amorphous indium gallium zinc oxide with an atomic ratio of In:Ga:Zn = 2:1:1, O vacancy (charge +1; the missing O was bonded to 3 In; nearest metals In at 1.8 Å, In at 2.1 Å, In at 2.3 Å, In at 3.1 Å and Ga at 3.3 Å) by r²SCAN (remark: not checked against measurements; a learned potential made the glass; it may ionize in a larger cell; this form is never the stable one in HSE06) => standard deviation of the whole ESR pattern from In, Ga and H hyperfine splittings 333.8 mT, standard deviation of the whole ESR pattern from In, Ga and H hyperfine splittings (without the nucleus that adds most) 82.6 mT, participation ratio of the spin (as a share of a cell of about 170 atoms) 0.067
the gas-phase dissociative ionization e⁻ + RuI2(CO)2 → RuI(CO)2⁺ + I + 2 e⁻ by B2GP-PLYP-D3(BJ)//ωB97X-D3(BJ) (remark: not checked against measurements) => thermochemical threshold energy at 0 K 10.58 eV
ZrCp(NMe2)3 adsorbed on fluorinated monoclinic HfO2(-111), with 18.3 F per nm², coverage 0.76 × 10¹⁴ cm⁻², molecular state by ωB97M-V//r²SCAN+rVV10 (remark: not checked against measurements; partly dissociated, with a bond stretched by over 18%; the surface is metastable, as it has a lower form; a bond of the surface opens) => adsorption energy (negative if bound) -2.10 eV
InGaZnO4 quenched into the amorphous state at 3 K ps⁻¹, O atom (neighbours Ga at 1.85 Å (which has 4 O), In at 2.02 Å (5 O), In at 2.13 Å (5 O)), pristine structure from quench run 8 by r²SCAN ΔSCF (remark: not checked against measurements; a learned potential made the glass) => core-level O 1s binding-energy shift (relative to its element's mean in the defect-free film) 0.35 eV
ZrO2 in the monoclinic P21/c structure, Ge content 6.25% of cation sites, uncompensated oxygen-vacancy content 1.56% of oxygen sites, unstressed, disorder represented by a single Zr30Ge2O63 quasirandom cell by HSE06 on r²SCAN+rVV10 geometries (remark: not checked against measurements) => highest filled level relative to the polar Pca21 phase's (aligned at the anions) 0.14 eV, lowest empty level relative to the polar Pca21 phase's (aligned at the anions) 0.00 eV
wurtzite AlN with 8.33% Mg and 8.33% Zr on the cation sublattice, (0001) film, in-plane biaxial strain -2%, a single quasi-random Al40Mg4Zr4N48 configuration by GGA-PBEsol (remark: the same calculation in r2SCAN+rVV10 missed its lab check) => electromechanical coupling kt² 6.8 %
RuYB2 (space group Pnma), r2SCAN-optimized geometry with lattice parameters b < a < c by r²SCAN + spin-orbit coupling + Boltzmann transport with a constant mean free path (remark: the same calculation in r2SCAN missed its lab check) => apparent carrier density from the size of the mean Hall coefficient at 295 K 1.43 ×10²² cm⁻³, Hall mobility at 295 K per nm of mean free path 1.82 cm²/(V s)
reaction Ta((CH3)3CNH)(NH3)* → Ta((CH3)3CNH)(NH2)* + H* on N-terminated ε-TaN(10-11) by r²SCAN+rVV10//rev-vdW-DF2 (remark: the same calculation in rev-vdW-DF2 missed its lab check; the barrier may be too low, as DFT didn't follow the whole path) => activation barrier from the adsorbed reactant 0.52 eV
Ga0.75Sc0.25N:Lu (2.08 cat%), layered hexagonal structure with the layers fixed flat, unstressed, disorder represented by a single Ga35Sc12LuN48 quasirandom cell by r²SCAN (remark: the same calculation in HSE06 missed its lab check) => theoretical band gap (counting any defect levels) 1.9 eV
bare (110)-oriented molybdenum surface, Si atom (bonded to N and 3 C) of intact adsorbed SiMe3(NMe2), surface coverage 0.89 nm⁻² by RPBE ΔSCF on r²SCAN+rVV10 geometries (remark: its lab check passed, but had no case like this; at best metastable, as a reacted form is lower; the hole is probably overscreened in this small cell) => core-level Si 2p3/2 binding energy (from the Fermi level, calibrated to one measured line) 101.39 eV
the (20-25)[1-210] symmetric tilt grain boundary in hcp Os by r²SCAN (remark: a lower structure may exist; may depend on the cell's size) => shortest Os-Os distance 2.56 Å
Ni adatom defect on a suspended 1T-HfSe2 monolayer by HSE06 (remark: a hybrid suits the metal reservoir poorly; not checked against measurements) => formation energy when neutral (from fcc Ni) 0.61 eV